{"formula": "gaseous RuOBr3", "case": "name: tribromooxoruthenium", "xc": "binary-encounter-Bethe (BEB) theory on G0W0 levels//ωB97X-D3(BJ)", "remark": "not checked against measurements", "total ionization cross section at an incident electron energy of 70 eV [Å²]": 18.9, "total ionization cross section at an incident electron energy of 100 eV [Å²]": 18.1, "total ionization cross section at an incident electron energy of 200 eV [Å²]": 14.2, "total ionization cross section at an incident electron energy of 500 eV [Å²]": 8.23, "total ionization cross section at an incident electron energy of 1000 eV [Å²]": 4.97}
{"formula": "gaseous AuI2", "case": "name: gold diiodide", "xc": "binary-encounter-Bethe (BEB) theory on G0W0 levels//ωB97X-D3(BJ)", "remark": "not checked against measurements", "total ionization cross section at an incident electron energy of 70 eV [Å²]": 17.2, "total ionization cross section at an incident electron energy of 100 eV [Å²]": 16.1, "total ionization cross section at an incident electron energy of 200 eV [Å²]": 12.2, "total ionization cross section at an incident electron energy of 500 eV [Å²]": 6.97, "total ionization cross section at an incident electron energy of 1000 eV [Å²]": 4.18}
{"formula": "gaseous Ru(O)H", "case": "name: hydridooxoruthenium", "xc": "binary-encounter-Bethe (BEB) theory on G0W0 levels//ωB97X-D3(BJ)", "remark": "not checked against measurements", "total ionization cross section at an incident electron energy of 70 eV [Å²]": 8.21, "total ionization cross section at an incident electron energy of 100 eV [Å²]": 8.12, "total ionization cross section at an incident electron energy of 200 eV [Å²]": 6.71, "total ionization cross section at an incident electron energy of 500 eV [Å²]": 4.09, "total ionization cross section at an incident electron energy of 1000 eV [Å²]": 2.52}
{"formula": "gaseous Al(allyl)", "case": "name: (allyl)aluminium", "xc": "binary-encounter-Bethe (BEB) theory on G0W0 levels//ωB97X-D3(BJ)", "remark": "not checked against measurements", "total ionization cross section at an incident electron energy of 70 eV [Å²]": 12.1, "total ionization cross section at an incident electron energy of 100 eV [Å²]": 11.3, "total ionization cross section at an incident electron energy of 200 eV [Å²]": 8.49, "total ionization cross section at an incident electron energy of 500 eV [Å²]": 4.78, "total ionization cross section at an incident electron energy of 1000 eV [Å²]": 2.85}